Computed values

| formula | symmetry | system | functional | remark | result |
|---|---|---|---|---|---|
| monoclinic Sc4CI5 | No. 12 | - | r2SCAN, for the best-conducting or the mean polarisation | - | energy of the lowest plasmon for the best-conducting or the mean polarisation 0.61 eV |
| hexagonal LiSrTl | No. 194 | wavelength: 300, thickness: 10 | PBEsol, for the best-conducting or the mean polarisation | - | energy of the lowest plasmon for the best-conducting or the mean polarisation 4.61 eV |
| tetragonal BaCu2As2 | No. 139 | wavelength: 633, thickness: 10 | r2SCAN, for the best-conducting or the mean polarisation | above a zero of ε1 at 1.46 eV that is too damped to count | energy of the lowest plasmon for the best-conducting or the mean polarisation 13.23 eV |
| tetragonal Sr2Ca2Hg | No. 139 | - | r2SCAN, for the best-conducting or the mean polarisation | - | energy of the lowest plasmon for the best-conducting or the mean polarisation 3.99 eV |
| monoclinic YCI | No. 12 | - | r2SCAN, for the best-conducting or the mean polarisation | - | energy of the lowest plasmon for the best-conducting or the mean polarisation 2.30 eV |
| cubic IrAlSi | No. 216 | wavelength: 633, thickness: 10 | PBEsol, for the best-conducting or the mean polarisation | above a zero of ε1 at 2.32 eV that is too damped to count | energy of the lowest plasmon for the best-conducting or the mean polarisation 20.89 eV |
| hexagonal BaSn3 | No. 194 | - | r2SCAN+rVV10, for the best-conducting or the mean polarisation | - | energy of the lowest plasmon for the best-conducting or the mean polarisation 11.40 eV |
| tetragonal KNa2Bi3 | No. 123 | - | r2SCAN+rVV10, for the best-conducting or the mean polarisation | - | energy of the lowest plasmon for the best-conducting or the mean polarisation 3.64 eV |
| CsCl-type YCd | - | - | r2SCAN, for the best-conducting or the mean polarisation | above a zero of ε1 at 0.86 eV that is too damped to count | energy of the lowest plasmon for the best-conducting or the mean polarisation 12.18 eV |
| monoclinic CaY2Te3 | No. 12 | - | r2SCAN+rVV10, for the best-conducting or the mean polarisation | - | energy of the lowest plasmon for the best-conducting or the mean polarisation 1.82 eV |
| BaMg2Cd2 | P4/nmm | - | r2SCAN, for the best-conducting or the mean polarisation | - | energy of the lowest plasmon for the best-conducting or the mean polarisation 8.68 eV |
| Sc3TaC2 | R-3m | - | r2SCAN, for the best-conducting or the mean polarisation | above a zero of ε1 at 1.08 eV that is too damped to count | energy of the lowest plasmon for the best-conducting or the mean polarisation 16.35 eV |
| trigonal BaPb3Sn2 | No. 164 | wavelength: 689, thickness: 10 | r2SCAN, for the best-conducting or the mean polarisation | - | energy of the lowest plasmon for the best-conducting or the mean polarisation 11.33 eV |
| monoclinic Li2Y3O5 | No. 12 | wavelength: 633, thickness: 200 | PBEsol, for the best-conducting or the mean polarisation | - | energy of the lowest plasmon for the best-conducting or the mean polarisation 2.21 eV; photon energy at which transitions between bands give an ε2 of 1 for the best-conducting or the mean polarisation 5.04 eV |
| tetragonal SrNi2Ge2 | No. 139 | - | r2SCAN, for the best-conducting or the mean polarisation | - | energy of the lowest plasmon for the best-conducting or the mean polarisation 14.49 eV |
| cubic BaBi4Sb3 | No. 221 | - | r2SCAN, for the best-conducting or the mean polarisation | above a zero of ε1 at 4.74 eV that is too damped to count | energy of the lowest plasmon for the best-conducting or the mean polarisation 13.69 eV |
| tetragonal LiLu2Pd3 | No. 123 | wavelength: 633, thickness: 10 | PBEsol, for the best-conducting or the mean polarisation | - | energy of the lowest plasmon for the best-conducting or the mean polarisation 10.84 eV |
| cubic Ba2BiMgO6 | No. 225 | - | r2SCAN, for the best-conducting or the mean polarisation | - | energy of the lowest plasmon for the best-conducting or the mean polarisation 1.23 eV |
| cubic LiSb2 | No. 225 | - | r2SCAN, for the best-conducting or the mean polarisation | - | energy of the lowest plasmon for the best-conducting or the mean polarisation 4.71 eV |
| cubic Mg2AuIn | No. 216 | - | r2SCAN, for the best-conducting or the mean polarisation | - | energy of the lowest plasmon for the best-conducting or the mean polarisation 12.19 eV |
| BaCaCu2Si2 | P-3m1 | - | r2SCAN, for the best-conducting or the mean polarisation | - | energy of the lowest plasmon for the best-conducting or the mean polarisation 3.00 eV |
| CaTh2S3 | I4/mmm | - | r2SCAN+rVV10, for the best-conducting or the mean polarisation | - | energy of the lowest plasmon for the best-conducting or the mean polarisation 2.56 eV |
| cubic Zr2TcOs | No. 225 | wavelength: 633, thickness: 10 | r2SCAN, for the best-conducting or the mean polarisation | - | energy of the lowest plasmon for the best-conducting or the mean polarisation 12.55 eV |
| tetragonal Li3Pd2Bi2 | No. 115 | - | r2SCAN, for the best-conducting or the mean polarisation | - | energy of the lowest plasmon for the best-conducting or the mean polarisation 2.46 eV |